Computed values

Task: estimate the HSE06 result for the arsenic vacancy near the interface between HfO2 and Ga-terminated GaAs(001) (site 1.8 Å inside GaAs from interface 1, where the upper (001) face of GaAs, terminated by cations, meets HfO2, with 4 Ga nearest neighbours) (remark: one site in one model; this method missed its lab check; includes rebonding).
Answer: position of the vertical +1 → 0 level above the top of the valence band of GaAs 1.21 eV, relaxation energy after the vertical transition from charge +1 to 0 0.33 eV, position of the vertical 0 → +1 level above the top of the valence band of GaAs 0.37 eV, relaxation energy after the vertical transition from charge 0 to +1 0.51 eV and ΔQ between the relaxed geometries of charge states +1 and 0 15.1 amu^½ Å

Q: What does HSE06 give for the oxygen vacancy near the interface between Al2O3 and As-terminated GaAs(001) (interface 1 (upper GaAs(001), As-terminated, against Al2O3) + 1.8 Å into a-Al2O3, site with 3 bonded Al) (remark: one site in one model; one charge is only metastable; the glass itself may hold the carrier; this method missed its lab check; includes rebonding)?
A: The position of the vertical -1 → 0 level above the top of the valence band of GaAs is 0.41 eV, the relaxation energy after the vertical transition from charge -1 to 0 is 1.10 eV and the ΔQ between the relaxed geometries of charge states 0 and -1 is 8.0 amu^½ Å.

Task: estimate the HSE06 result for a P vacancy near the interface of pseudomorphic In0.5Ga0.5P on GaAs(001) (6.3 Å into the In0.5Ga0.5P from interface 1, at a site bonded to 2 Ga + 2 In) (remark: one site in one model; one charge is only metastable; includes a wider rearrangement of the stack; this method missed its lab check; includes rebonding).
Answer: position of the vertical -2 → -3 level above the top of the valence band of GaAs 1.58 eV, relaxation energy after the vertical transition from charge -2 to -3 0.25 eV, position of the vertical -3 → -2 level above the top of the valence band of GaAs 1.08 eV, relaxation energy after the vertical transition from charge -3 to -2 0.25 eV and ΔQ between the relaxed geometries of charge states -2 and -3 4.9 amu^½ Å